compound & symmetry & case & theory & surface energy σ [J m⁻²] \\
\hline
ε-VO(PO4) & Cc & (010) surface & r2SCAN & 0.93 \\
trigonal Ba4Ta2O9 & P321, no. 150 & (10-11) facet & r2SCAN & 0.74 \\
tetragonal Y2CuSb4 & P-4m2, no. 115 & (1 1 2) facet & r²SCAN+rVV10 & 0.97 \\
orthorhombic W2MoMn3B4 & Amm2, no. 38 & (1 3 1) facet & r2SCAN & 3.16 \\
orthorhombic Ca2BiVO6 & Cmc2_1, no. 36 & (0 1 0) facet & r2SCAN & 0.61 \\
hexagonal LaMoGe3 & P6_3/mmc, no. 194 & (21-30) facet & r2SCAN & 1.17 \\
trigonal ordered Ba0.25Ca1.75MgO3 & P3m1, no. 156 & (11-20) facet & r2SCAN & 0.82 \\
orthorhombic MgAgAl & Amm2, no. 38 & (0 1 0) facet & r2SCAN & 1.00 \\
triclinic Au3(NO2)4(NO3)16As & P-1, no. 2 & (0 1 -1) facet & r²SCAN+rVV10 & 0.15 \\
orthorhombic MoGe2 (molybdenum digermanide) & Pnma, no. 62 & (1 0 0) facet & r2SCAN & 1.92 \\
CsI5 & Cmcm & (021) surface & r²SCAN+rVV10 & 0.17 \\
Re2Al & I4/mmm & (001) surface & r2SCAN & 2.89 \\